DFT results

formula & symmetry & functional & remark & e14 coefficient [C/m²] & e36 coefficient [C/m²] \\
\hline
tetragonal Cu2FeGeS4 & #121 & r²SCAN and PBEsol+U & signs depend on the cell's orientation & 0.05 & -0.07 \\